[r2SCAN meta-GGA] In-doped Σ13 (31-40)[0001] symmetric tilt grain boundary in hcp Ru, solute swapped for a Ru atom 0.7 Å from the plane of the boundary, one per 0.83 nm² of boundary area (remark: this method missed its lab check): energy of the segregated solute minus that of the solute on a substitutional site in bulk Ru = -0.63 eV